[HSE06] MoSe₄Zr [P2/m]: density of states within about 0.2 eV of the Fermi level = 0.266 states/eV per atom
[PBEsol] AlCo₅ [P6̄2m], +1% equibiaxial strain in (0001): density of states within about 0.2 eV of the Fermi level = 1.257 states/eV per atom, spin polarisation near the Fermi level = -62.51 %, largest spin moment on one atom = 1.405 μB, magnetocrystalline anisotropy (positive for an easy axis) = 0.020 meV/atom, magnetocrystalline anisotropy per volume (positive for an easy axis) = 0.297 MJ/m³, orbital moment of the most magnetic element = 0.071 μB
[MS1] rock-salt InAs [Fm-3m]: density of states within about 0.2 eV of the Fermi level = 0.555 states/eV per atom, mean Fermi velocity = 8.644 10⁵ m/s
[optPBE-vdW] Ni₂P₂Ta [P3̄m1]: density of states within about 0.2 eV of the Fermi level = 0.564 states/eV per atom
[BLYP] BC₃Hf₄ [Pm3̄m], uniaxial strain ∥ [111]: +0.8%: density of states within about 0.2 eV of the Fermi level = 0.279 states/eV per atom, energy relative to the unstrained cell = 0.904 meV/atom, uniaxial stress, positive in tension = 2.715 GPa
[PBEsol] MnCoCdSi [P4mm]: density of states within about 0.2 eV of the Fermi level = 0.391 states/eV per atom, mean Fermi velocity = 4.188 10⁵ m/s, spin polarisation near the Fermi level = 0.91 %, largest spin moment on one atom = 2.430 μB
[GAM] Ir₆MnRh [Fmmm]: density of states within about 0.2 eV of the Fermi level = 1.044 states/eV per atom, spin polarisation near the Fermi level = 5.04 %, largest spin moment on one atom = 3.358 μB
[rVV10] CdI2-type titanium ditelluride, uniaxial strain ∥ [112̄0]: -1%: density of states within about 0.2 eV of the Fermi level = 0.518 states/eV per atom, mean Fermi velocity = 3.808 10⁵ m/s, energy relative to the unstrained cell = 0.540 meV/atom, uniaxial stress, positive in tension = -0.659 GPa